crystal, space group, system, functional, remark, result
L21 GdCu2In(110), -, 7.0 Å film, r2SCAN meta-GGA, -, vacuum work function 3.58 eV
In3Al3As4Sb2, C222, "neutral indium vacancy (next to 2 As and 2 Sb), 24-atom cell, from the pure elements", r2SCAN meta-GGA, doubtful: it includes the strain energy of another functional's geometry, E_f 3.30 eV
Sr2PtPd3, R-3m, "neutral platinum vacancy, 24-atom cell", DFT (PBEsol), -, density of states within about 0.4 eV of the Fermi energy 0.467 states/eV per atom
NbW3S4Te4, Pm, -, PBEsol+DMFT, -, largest persistent d-electron local moment in the paramagnet 0.125 μ_B; largest instantaneous d-shell magnetic moment 1.694 μ_B